Simulation summary

Calculations on MnPdTe4 (C2/m, No. 12) with r2SCAN yield a net moment of 0.54 μB per atom.

Calculations on a (110) film of Co4Cu (about 12 Å thick ({210} on the underlying cubic axes), with Pt for the outermost Co) with r2SCAN yield a net moment of 1.33 μB per atom.